compound & symmetry & measured & theory & K0 [GPa] \\
\hline
Yb₂Cr₂C₃ & No. 12 & - & DFT (r2SCAN) & 127 \\
LaVF₅ & No. 15 & - & r2SCAN+U & 81 \\
C5H6N2OS & P21/c & - & r2SCAN+rVV10 & 17 \\
BaSrMg₂Ge₂ & No. 99 & - & DFT (r2SCAN) & 39 \\
MoNi4 & I4/m & - & DFT (r2SCAN) & 249 \\
Hf₆PtSn₂ & No. 189 & - & DFT (r2SCAN) & 133 \\
Na₅VO₅ & No. 57 & - & DFT (r2SCAN) & 51 \\
Ag4PdF7 & P1 & - & DFT (r2SCAN) & 65 \\
Cu₄SiP₁₀ & No. 160 & - & DFT (r2SCAN) & 86 \\
C₄H₁₂N₆O₃ & No. 2 & - & r2SCAN+rVV10 & 15 \\
Rb₂ZnSi₂O₆ & No. 20 & - & DFT (r2SCAN) & 58 \\
HfPdPt2 & P4/mmm & - & DFT (r2SCAN) & 233 \\
Rb₂TlCl₃ & No. 71 & - & r2SCAN+rVV10 & 21 \\
MnFe₃Ir₁₂ & No. 123 & - & DFT (r2SCAN) & 301 \\
Na₃MoO₄Cl & No. 129 & - & DFT (r2SCAN) & 40 \\
Nb₃S₄ & No. 12 & - & DFT (r2SCAN) & 110 \\
SnF3 & Fm-3m & - & DFT (r2SCAN) & 55 \\
Ca₂Cu & No. 62 & - & r2SCAN+rVV10 & 26 \\
HfIrAl5 & P4/mmm & - & DFT (r2SCAN) & 130 \\
CeNi₂B₂C & No. 139 & - & DFT (r2SCAN) & 181 \\
Ca₂RhPtSn₄ & No. 38 & - & DFT (r2SCAN) & 73 \\
2H-TaSe₂ & - & TaSe2 (phase not stated): bulk modulus 44 GPa & r2SCAN+rVV10 & 47 \\
Ta₄GaAlC₂ & No. 187 & - & DFT (r2SCAN) & 210 \\
BaCa₂LaIr & No. 123 & - & DFT (r2SCAN) & 34 \\
LiEu₂Ge₃ & No. 58 & - & DFT (r2SCAN) & 48 \\
Ti₂V₂Mo & No. 12 & - & DFT (r2SCAN) & 129 \\
Zr₅Sb & No. 65 & - & DFT (r2SCAN) & 100 \\
CdSbS₂Br & No. 12 & - & DFT (r2SCAN) & 33 \\
La₅SnSe₄ & No. 87 & - & r2SCAN+rVV10 & 68 \\
HfCrB₂ & No. 38 & - & DFT (r2SCAN) & 237 \\
VCr2Ru & F-43m & - & DFT (r2SCAN) & 164 \\
Ca3La3Ni4 & Amm2 & - & DFT (r2SCAN) & 40 \\